First-principles data

In32O47S (space group C2) / r2SCANh / calculated SOC-corrected band gap 2.18 eV / D_calc 7.24 g cm⁻³ / decomposition energy (negative if stable) 39 meV/atom